Formula; Case; Theory; Remark; Result
the gas-phase reaction SiH2(NEt2)2 → SiH3(NEt2) + EtN=CHMe; -; PBE0-D3(BJ); not checked against measurements; "activation enthalpy at 298 K (one step) 287.8 kJ/mol; activation entropy at 298 K and 1 bar (one step) -10 J/(mol K)"
gas-phase dissociative electron attachment e⁻ + Hacnac → CH3C(O)CHC(CH3)NH⁻ + CH3; parent molecule: 4-methylamino-3-penten-2-one; B2GP-PLYP-D3(BJ)//ωB97X-D3(BJ); not checked against measurements; thermochemical threshold energy at 0 K 0.95 eV
monoclinic (P21/c) Hf0.5Zr0.5O2 with Y on 3.12% of the cation sites and Ta on 3.12% of the cation sites; stress-free, one quasi-random Hf15Zr15YTaO64 cell; r2SCAN+rVV10; -; "effective coordination number of Y 6.8; mean bond length of Y 2.250 Å; effective coordination number of Hf 6.7; mean bond length of Hf 2.129 Å; effective coordination number of Zr 6.7; mean bond length of Zr 2.140 Å"
neutral V atom interacting with a neutral Tc atom in vacuum; lowest state identified, atoms colliding head-on, vs. initial relative kinetic energy; scalar-relativistic CCSD(T); not checked against measurements; "distance of closest approach (at 100 eV) 0.989 Å; distance of closest approach (at 300 eV) 0.795 Å; distance of closest approach (at 1000 eV) 0.588 Å; distance of closest approach (at 3000 eV) 0.4063 Å"